First-principles data

clean (110) surface of NiAl, W atom (bonded to 6 C) of intact adsorbed W(CO)6, adsorption density 1.08 nm⁻² by RPBE ΔSCF on r2SCAN+rVV10 geometries (remark: its lab check passed, but had no case like this; its calibration, in a metal, may not carry over; at best metastable, as a reacted form is lower; less sure for a transition metal in a compound) => core-level W 4f7/2 binding energy (from the Fermi level, calibrated to one measured line) 31.91 eV
AlN(10-10), with one NH2 on each top Al and one H on each top N, after replacing 6.5 NH2 per nm² by F, reaction NH2(surface) + 1/2 F2(g) → F(surface) + 1/2 N2(g) + H2(g), 0.93 nm² cell by r2SCAN+rVV10 (remark: not checked against measurements) => mean reaction energy (from zero up to this coverage) -3.06 eV
amorphous Si3N4 substrate covered with NH2 at 4.3 per nm² and NH at 4.3 per nm², etch step (*N)2SiF2 + H2O(g) → (*N)SiF2(OH) + *NH (H2O breaking the Si-N back bond; once the site has reacted with 1 HF; the site also has a dative bond to *NH), at the Si that starts bonded to F at 1.64, F at 1.68, N at 1.86, N at 1.96 and N at 1.97 Å, whose 1.96 Å bond breaks, 1.16 nm² cell by r2SCAN+rVV10 (remark: one patch of a glass that a learned potential made; one site of one small amorphous model; the surface is metastable, as it has a lower form) => highest occupied level of the slab (before the step, relative to vacuum) -5.22 eV, lowest unoccupied level of the slab (before the step, relative to vacuum) -1.50 eV
RhSi (Pnma), free-standing 0.64 nm thick (001) film, 8 atomic layers, both faces Si-terminated and cut 0.93 Å above the next Rh layer by DFT-r2SCAN => relaxed interlayer spacing (layers 1 and 2 from the top) 0.862 Å, relaxed interlayer spacing (layers 2 and 3 from the top) 0.437 Å, relaxed interlayer spacing (layers 3 and 4 from the top) 1.049 Å
Sr-site-substituted SrTiO3 in the perovskite structure (4 Ba per 8 f.u.), one quasi-random cell, (001) film at -2% biaxial strain, space group P42mc, pseudocubic axes a ≤ b by DFT-PBEsol (remark: not checked against measurements; for one orientation of the dopants; the cell is polar, so this may be a frozen ferroelectric's response; omits the quantum motion that keeps real SrTiO3 non-polar; includes local shifts around the defects) => ionic polarization from formal charges 27.3 μC/cm²
amorphous InGaZnO4 generated with a cooling rate of 270 K/ps, O atom (of a hydroxyl; neighbours Zn at 2.06 Å (which has 4 O), In at 2.11 Å (5 O), Zn at 2.26 Å (5 O); H at 0.978 Å; 0.98 Å from the defect) at interstitial H (charge +1; as a hydroxyl; nearest metals Zn at 2.2 Å, Ga at 2.4 Å, Zn at 2.6 Å, Zn at 2.7 Å and In at 2.7 Å) by LAK on r2SCAN geometries (remark: such values missed their lab check; a learned potential made the glass; the sign means little, as η is near 1) => quadrupole coupling C_Q of ¹⁷O -5.62 MHz, field-gradient asymmetry η 0.80
amorphous phase of In-Ga-Zn-O with 5:1:6 cation stoichiometry, Zn atom (with a share of the trapped electrons; neighbours O at 2.00, 2.24 and 2.26 Å; H at 1.67 Å; nearest metal Zn at 2.46 Å; 1.67 Å from the defect) at an O vacancy holding one H (charge -1; as H on metal; the missing O was bonded to 1 In and 3 Zn; nearest metals Zn at 1.6 Å, Zn at 1.8 Å, In at 2.0 Å, Zn at 2.2 Å and Zn at 3.1 Å) by LAK ΔSCF on r2SCAN geometries (remark: not checked against measurements; a learned potential made the glass; it may ionize in a larger cell; metals trap two of the electrons, and in HSE06 such forms are almost never as stable as charge +1; without the cell's charged background, about 0.2 eV higher per unit of positive charge) => core-level Zn 2p binding-energy shift (relative to its element's mean in the defect-free film) -0.42 eV
freestanding (100)-oriented antipolar Pbca ZrO2 thin film with a thickness of 6 cation layers, reference cell for hkl: 10.1 × 5.3 × 5.1 Å, adsorbate loading per face: 1 H2O per 27 Å² by HSE06 on r2SCAN+rVV10 geometries (remark: the same calculation in r2SCAN+rVV10 missed its lab check) => surface energy (mean of both faces, relative to the crystal and free H2O at 0 K) 0.76 J/m2, energy change from the bare film (per H2O taken up, negative if favorable) -1.659 eV
polar Pca2₁ phase of ZrO2 with 6.25 cat.% Ga and compensating vacancies on 1.56% of O sites, (111) layer strained biaxially by +2%, random alloy modelled by a single Zr30Ga2O63 SQS, no domain walls, long axis as 1 and polarization direction as 3, fluorite taken as the nonpolar reference by DFT (LDA) (remark: not checked against measurements) => piezoelectric constant d33,f of a clamped film (along its normal) 3.86 pm/V
gaseous IrCp(NMe3), name: (cyclopentadienyl)(trimethylamine)iridium by r2SCAN-D4//ωB97X-D3(BJ) (remark: not checked against measurements) => adiabatic ionization energy (the cation is rearranged) 5.30 eV, adiabatic electron affinity (the anion is rearranged) 0.28 eV, anion vertical detachment energy (the anion is rearranged) 0.76 eV
saddle point for the gas-phase SiCl(CH3)3 + Al(CH3)3 → Si(CH3)4 + Al(CH3)2Cl ligand-exchange reaction, along the singlet reaction coordinate by ωB97X-D3(BJ) => Si-Cl distance (breaking bond) 2.44 Å, Si-Cl Mayer bond order (breaking bond) 0.53, Al-C distance (breaking bond) 2.04 Å, Al-C Mayer bond order (breaking bond) 0.73, Si-C distance (forming bond) 2.53 Å, Si-C Mayer bond order (forming bond) 0.36
dissociation of SiI3CH3* into SiI2CH3* and I* on Si-terminated hexagonal MoSi2(10-11) by rev-vdW-DF2 (remark: this method missed its lab check; the surface itself rearranges) => activation barrier from the adsorbed reactant 0.30 eV, energy of the transition state relative to the gas-phase reactant -0.41 eV
amorphous In-Ga-Zn oxide (In:Ga:Zn = 4:1:1), O atom (bonded to 3 In and 1 Zn; 3.39 Å from the defect) at interstitial H (charge +1; as a hydroxyl; nearest metals In at 2.4 Å, In at 2.8 Å, In at 2.8 Å, In at 2.9 Å and Ga at 3.0 Å) by DFT-r2SCAN (remark: not checked against measurements; a learned potential made the glass; without the cell's charged background, about 0.2 eV higher per unit of positive charge; with the core hole its sign may differ) => initial-state O 1s binding-energy shift (relative to its element's mean in the defect-free film) -0.04 eV, initial-state O 1s binding-energy shift (relative to the same atom without the defect) 0.36 eV
aqueous cleavage of the Si-O bond of SiH2(SiH3)-OH (a cluster model of silicon) by HF2⁻, 3 additional explicit H₂O, etchant at 1 mol L⁻¹, associative reaction path by ωB97M-V/C-PCM//B3LYP-D4 (remark: this method missed its lab check) => Gibbs energy barrier at 25 °C (largest rise from the reactants or any minimum reached first) 57.9 kJ/mol, log10 of the Eyring rate per bond in s⁻¹ (25 °C, 1 mol/L of etchant) 2.6
amorphous Al2O3 with 7.2 F per nm², etch step HCl(g) → Cl (on 1 Al) + H (on 1 O) (HCl splitting its H-Cl bond, starting over Al and O), 1.11 nm² cell by transition-state theory on RPBE//r2SCAN+rVV10 (remark: not checked against measurements; a lower path may exist; a surface atom is also pulled from its site; one patch of a glass that a learned potential made; the surface is metastable, as it has a lower form) => log10 of the rate of crossing the barrier in s⁻¹ (from the gas at 1 Torr, per free site, 250 °C) 0.7, log10 of the rate of crossing the barrier in s⁻¹ (from the gas at 1 Torr, per free site, 600 °C) 1.5, log10 of the rate constant of crossing the barrier in s⁻¹ (from the adsorbed state, 25 °C) 5.6, log10 of the rate constant of crossing the barrier in s⁻¹ (from the adsorbed state, 250 °C) 8.8
ZrO2 with the monoclinic P21/c structure, Sc acceptors on 6.25% of the cation sublattice, O-site vacancies (1.56%) providing charge compensation, fully relaxed, single Zr30Sc2O63 SQS by DFT-r2SCAN => mean static permittivity (at fixed strain) 19.7, lowest principal static permittivity (at fixed strain) 16.7, middle principal static permittivity (at fixed strain) 20.6, highest principal static permittivity (at fixed strain) 21.9